Computed values

Crystal; Symmetry; Method; V/N [Å³ per atom]
CaLaGa4; F-43m; r2SCAN; 21.0